{"formula": "C_S in free-standing puckered monolayer GeS", "xc": "DFT-HSE06", "remark": "the defect holds the carrier little better than the perfect sheet does; an unsure charge correction; a charge is only barely stable; such values missed their lab check", "(+2/+1) defect level above the top of the valence band [eV]": -0.53, "(+2/+1) defect level below the bottom of the conduction band [eV]": 2.99, "defect level ε(+2/+1) with respect to the vacuum level [eV]": -6.12}